compound & symmetry & theory & result \\
\hline
monoclinic Mg$_3$Zr$_2$TiN$_6$ & No. 12 & DFT-r2SCAN & modulus of elasticity in shear 142 GPa; E 343 GPa; Poisson ratio (ν) 0.21; volumetric mass density 4.90 g/cc; modulus of hydrostatic compression 194 GPa; universal anisotropy factor A$_U$ 0.55 \\
rhombohedral CrSeS & No. 160 & r2SCAN+rVV10 & ε″ (interband, 0.5 eV) 25; ε″ (interband, 0.75 eV) 11; ε″ (interband, 1 eV) 10; ε″ (interband, 1.25 eV) 13; ε″ (interband, 1.5 eV) 7.7; ε″ (interband, 2 eV) 5.3 \\
orthorhombic Nd$_3$EuO$_4$Cl$_4$ & No. 25 & DFT-r2SCAN & m$_e$* (DOS) 6.5 mₑ; effective DOS N$_c$ (T = 300 K) 4.1e+20 per cm³; energy of the next same-spin conduction band above the lowest conduction band 4.52 eV; separation between E$_c$↑ and E$_c$↓ 3.81 eV; effective hole mass 8.1 mₑ; hole density-of-states effective mass 4.4 mₑ \\
RbNa2PSe4 & P-421c & r2SCAN with spin–orbit coupling & VB split-off energy 0.19 eV; valence-band spin splitting Δ$_v$ 6 meV; VB spin-splitting coefficient α 0.12 eV Å; conduction-band spin splitting 0.00 meV \\
ZnInAlTe4 & I-4 & r2SCAN with spin–orbit coupling & VB split-off energy 0.81 eV; valence-band spin splitting Δ$_v$ 0.00 meV; VB spin-splitting coefficient α 0.06 eV Å; conduction-band spin splitting 0.00 meV; coefficient α of the linear-in-k spin splitting in the conduction band 0.13 eV Å \\
orthorhombic AgIn & No. 59 & DFT-r2SCAN & avg. Bader vol. (Ag) 20.2 Å3; avg. Bader vol. (In) 20.9 Å3 \\
orthorhombic BaEr$_2$CoO$_5$ & No. 62 & r2SCAN+U & m$_h$* along a 28 mₑ; hole effective mass along [010] 43 mₑ \\
tetragonal La$_2$FeCo$_3$Si$_4$ & No. 115 & DFT-r2SCAN & formation energy from the elements -0.60 eV per atom \\
tetragonal MgRhPtSn & No. 119 & DFT-r2SCAN & spectral position of the reflectivity minimum 500 nm; dip reflectance 43 % \\
monoclinic Mn$_2$O$_3$F & No. 5 & DFT-HSE06 & magnitude of the largest Mn magnetic moment within atomic spheres 3.35 μ_B \\
K5Li2PrF10 & Pnma & DFT-r2SCAN & electron effective mass 0.59 mₑ \\
Fe3Ge & Pm-3m & DFT-r2SCAN & modulus of elasticity in shear 74.0 GPa; E 194 GPa; Poisson ratio (ν) 0.31; volumetric mass density 8.11 g/cc; modulus of hydrostatic compression 170 GPa; universal anisotropy factor A$_U$ 1.4 \\